Computed values

a-Al2O3 with a surface OH coverage of 7.2 per nm², tricarbonyl(cycloheptatriene)molybdenum adsorbed on a full inhibitor layer of butylphosphonic acid (bound by BuPO3H2 + OH* → PC4H10O3* + H2O; 5.4 per nm²), 1.11 nm² cell, gas at 10 Pa
functional: transition-state theory on HSE06-D3(BJ)//r²SCAN+rVV10
remark: not checked against measurements; one patch of a glass that a learned potential made; the reference layer relaxed to a lower form; the slab has a lower form; with estimated vibrations
log10 of the equilibrium fractional coverage by the intact molecule, ignoring reactions (250 °C): -8.0

bare Cu(111), (cyclopentadienyl)tris(dimethylamido)hafnium adsorbed on a full inhibitor layer of 1-hexyne (bound by BuCCH → C6H9* + ½ H2; 6.1 per nm²), 1.48 nm² cell, gas at 10 Pa
functional: transition-state theory on optB88-vdW//r²SCAN+rVV10
remark: not checked against measurements; with estimated vibrations
log10 of the equilibrium fractional coverage by the intact molecule, ignoring reactions (250 °C): -9.8

clean Ru(0001), tetrakis(dimethylamido)hafnium adsorbed on a full inhibitor layer of N,N-dimethylaniline (bound by PhNMe2 → C8H10N* + ½ H2; 1.9 per nm²), less one molecule per cell,, 1.57 nm² cell, gas at 10 Pa
functional: transition-state theory on optB88-vdW//r²SCAN+rVV10
remark: not checked against measurements; with estimated vibrations
log10 of the equilibrium fractional coverage by the intact molecule, ignoring reactions (250 °C): -0.1

OCH3-covered SiO2(101) in the α-cristobalite phase with an areal density of 4.9 OCH3/nm², (dimethylamino)trimethylsilane adsorbed, 1.63 nm² cell, gas at 10 Pa
functional: transition-state theory on r²SCAN+rVV10
remark: not checked against measurements; a lower, reacted state exists
log10 of the equilibrium fractional coverage by the intact molecule, ignoring reactions (250 °C): -9.7

β-Si3N4(0001) with 6.0 Cl and 6.0 NH per nm², aniline adsorbed, 1.50 nm² cell, gas at 10 Pa
functional: transition-state theory on rev-vdW-DF2//r²SCAN+rVV10
remark: not checked against measurements
log10 of the equilibrium fractional coverage by the intact molecule, ignoring reactions (250 °C): -9.6

hydroxylated monoclinic ZrO2(-111), with 4.5 bridging OH per nm², tricarbonyl(trimethylenemethane)ruthenium adsorbed on a full inhibitor layer of trimethoxy(propyl)silane (bound by Si(nPr)(OMe)3 + H* → SiC5H13O2* + CH4O; 2.3 per nm²), 1.33 nm² cell, gas at 10 Pa
functional: transition-state theory on optB88-vdW//r²SCAN+rVV10
remark: not checked against measurements; with estimated vibrations
log10 of the equilibrium fractional coverage by the intact molecule, ignoring reactions (250 °C): -8.9

bare W(110), HfCl4 adsorbed on a full inhibitor layer of trimethoxy(phenyl)silane (bound by SiPh(OMe)3 → SiC9H13O3* + ½ H2; 1.3 per nm²), less one molecule per cell,, 1.48 nm² cell, gas at 10 Pa
functional: transition-state theory on rev-vdW-DF2//r²SCAN+rVV10
remark: not checked against measurements; with estimated vibrations
log10 of the equilibrium fractional coverage by the intact molecule, ignoring reactions (250 °C): 0.0

a-Ta2O5 with a surface OH coverage of 4.7 per nm², methoxo(methyl)bis(methylcyclopentadienyl)hafnium adsorbed, 1.27 nm² cell, gas at 10 Pa
functional: transition-state theory on r²SCAN+rVV10
remark: not checked against measurements; one patch of a glass that a learned potential made; the adsorbed molecule has a nearly broken bond; the slab has a lower form
log10 of the equilibrium fractional coverage by the intact molecule, ignoring reactions (250 °C): -0.6

bare Co(0001), bis(ethylcyclopentadienyl)ruthenium adsorbed, 0.84 nm² cell, gas at 10 Pa
functional: transition-state theory on optB88-vdW//r²SCAN+rVV10
remark: not checked against measurements; a lower, reacted state exists; crowded by its periodic images
log10 of the equilibrium fractional coverage by the intact molecule, ignoring reactions (250 °C): -2.7

a-Si2N2O with mixed termination (1.7 NH2 + 3.4 OH + 3.4 NH per nm²), Ge2H6 adsorbed, 1.18 nm² cell, gas at 10 Pa
functional: transition-state theory on ωB97M-V//r²SCAN+rVV10
remark: not checked against measurements; one patch of a glass that a learned potential made; the slab has a lower form
log10 of the equilibrium fractional coverage by the intact molecule, ignoring reactions (250 °C): -7.4

TiN (100), bare, MoCl5 adsorbed on a full inhibitor layer of acetylacetone (enol) (bound by Hacac → C5H7O2* + ½ H2; 3.4 per nm²), less one molecule per cell,, 1.78 nm² cell, gas at 10 Pa
functional: transition-state theory on rev-vdW-DF2//r²SCAN+rVV10
remark: not checked against measurements; with estimated vibrations
log10 of the equilibrium fractional coverage by the intact molecule, ignoring reactions (400 °C): 0.0

amorphous HfO2 with 6.7 OH per nm², (cyclopentadienyl)tris(dimethylamido)hafnium adsorbed on a full inhibitor layer of pyrrole (bound by pyrrole + OH* → C4H4N* + H2O; 3.3 per nm²), 1.19 nm² cell, gas at 10 Pa
functional: transition-state theory on optB88-vdW//r²SCAN+rVV10
remark: not checked against measurements; one patch of a glass that a learned potential made; with estimated vibrations
log10 of the equilibrium fractional coverage by the intact molecule, ignoring reactions (250 °C): -3.9

a-TiO2 with a surface OH coverage of 4.1 per nm², tetrakis(dimethylamido)hafnium adsorbed on a full inhibitor layer of aniline (bound by aniline + OH* → C6H6N* + H2O; 2.7 per nm²), 1.46 nm² cell, gas at 10 Pa
functional: transition-state theory on rev-vdW-DF2//r²SCAN+rVV10
remark: not checked against measurements; one patch of a glass that a learned potential made; with estimated vibrations
log10 of the equilibrium fractional coverage by the intact molecule, ignoring reactions (250 °C): -1.9

clean Mo(110), tricarbonyl(trimethylenemethane)ruthenium adsorbed on a full inhibitor layer of bis(dimethylamino)dimethylsilane (bound by SiMe2(NMe2)2 → SiC6H17N2* + ½ H2; 2.0 per nm²), 1.54 nm² cell, gas at 10 Pa
functional: transition-state theory on rev-vdW-DF2//r²SCAN+rVV10
remark: not checked against measurements; it binds more strongly between the inhibitors; with estimated vibrations
log10 of the equilibrium fractional coverage by the intact molecule, ignoring reactions (250 °C): -10.8

amorphous MoO3 with 4.1 OH per nm² (a model of molybdenum's native oxide), tris(acetylacetonato)ruthenium adsorbed, 1.46 nm² cell, gas at 10 Pa
functional: transition-state theory on rev-vdW-DF2//r²SCAN+rVV10
remark: not checked against measurements; an electron probably moves on adsorption; one patch of a glass that a learned potential made; the adsorbed molecule is an ion
log10 of the equilibrium fractional coverage by the intact molecule, ignoring reactions (250 °C): -2.3

amorphous WO3 with 4.1 OH per nm² (a model of tungsten's native oxide), bis(ethylcyclopentadienyl)ruthenium adsorbed on a full inhibitor layer of butylphosphonic acid (bound by BuPO3H2 + OH* → PC4H10O3* + H2O; 1.4 per nm²), 1.46 nm² cell, gas at 10 Pa
functional: transition-state theory on r²SCAN+rVV10
remark: not checked against measurements; its electronic state is in doubt; one patch of a glass that a learned potential made; with estimated vibrations
log10 of the equilibrium fractional coverage by the intact molecule, ignoring reactions (250 °C): -5.0

clean Pt(111), MoCl5 adsorbed on a full inhibitor layer of acetic acid (bound by AcOH → C2H3O2* + ½ H2; 7.2 per nm²), 1.67 nm² cell, gas at 10 Pa
functional: transition-state theory on optB88-vdW//r²SCAN+rVV10
remark: not checked against measurements; each molecule is taken to wait as the bound ion; the adsorbed precursor is ionized, so this holds only at about one per cell; with estimated vibrations
log10 of the equilibrium fractional coverage by the intact molecule, ignoring reactions (400 °C): -3.7

Cu native-oxide surrogate, Cu2O(100) with 5.6 bridging OH per square nanometer, bis(ethylcyclopentadienyl)ruthenium adsorbed, 1.43 nm² cell, gas at 10 Pa
functional: transition-state theory on optB88-vdW//r²SCAN+rVV10
remark: not checked against measurements
log10 of the equilibrium fractional coverage by the intact molecule, ignoring reactions (250 °C): -3.3